Crystal, Symmetry, Case, Method, Remark, Result, measured
FePd₅, Cmmm, -, OFR2, -, E_f -0.1 eV per atom, -
Li₄Fe₃GaO₈, P4̄m2, -, r2SCAN+U, -, largest local moment 3.96 μ_B; volume magnetization μ_0M 0.00 T; energetic preference for ferromagnetism over the lowest-lying alternative ordering -183 meV per magnetic atom, -
CaAg₂S₂, P3̄m1, -, r2SCAN meta-GGA, -, atomic volume 21 A^3/atom, -
AgMgGaSe₃, Cm, (010) surface, r2SCAN+rVV10, -, ionization energy 5.9 eV, -
chalcopyrite CdSiAs2, I-42d, -, AFQMC on cohesion (with the RPA's size correction), -, E_coh (AFQMC) 3.12 eV per atom; relative correlation contribution to the cohesive energy 52.6 %, -
Mo2Co21B6, Fm-3m, -, r2SCAN meta-GGA, -, magnetic moment 0.9 μ_B/atom, -
RbLiCdO2, C2/m, -, AFQMC on the volume (with the RPA's size correction), -, AFQMC atomic volume 15.51 A^3/atom; auxiliary-field quantum Monte Carlo correction to the volume -1.1 %; bulk modulus K calculated with AFQMC 52.8 GPa, -
BaBiF5, P21/c, -, r2SCAN+rVV10, -, E_f -3.4 eV per atom, -
CaP (calcium monophosphide), P6̄2m, -, r2SCAN+rVV10, -, E_f -1.3 eV per atom, -
Nb₃GaC, Cmcm, -, r2SCAN meta-GGA, -, shear modulus 98 GPa; modulus of elasticity in tension 255 GPa, -
InV₄Te₈, C2/m, -, r2SCAN+rVV10, the magnetic order is undecided, largest local moment 1.95 μ_B; volume magnetization μ_0M 0.24 T; Fermi-level spin polarization magnitude 64 %; energetic preference for ferromagnetism over the lowest-lying alternative ordering 2 meV per magnetic atom, -
LiYAsH, P4/nmm, (001) surface, r2SCAN+rVV10, -, workfunction 3.4 eV, -
NiAs-type barium monoxide, -, -, "diffusion Monte Carlo on cohesion (with LDA's fixed nodes, against r2SCAN)", -, DMC correction to E_coh -0.13 eV per atom, -
rock-salt SrO, Fm-3m, -, diffusion Monte Carlo on cohesion (with LDA's fixed nodes), -, E_coh (DMC) 5.23 eV per atom, "cohesive energy = 5.2 eV per atom (atomization enthalpy at 298 K, from measured heats, thermochemical cycle)"
HfTa₃Si₂, Fmm2, (113) surface, r2SCAN meta-GGA, -, surface energy 2.6 J/m^2, -
Ni3Cu, Pm-3m, -, r2SCAN meta-GGA, -, incompressibility 206 GPa, -